Computed values

Calculations on a pair made of a N self-interstitial and a P substitutional on N in wurtzite GaN in P6₃mc, hexagonal (charge -1, atom: Ga with 3 N at 1.93 to 1.96 Å and 1 P at 2.14 Å, 2.1 Å from the defect) with r²SCAN yield a ground-state Bader charge of Ga of 1.39 e and a change in Ga Bader charge relative to the perfect crystal of -0.22 e.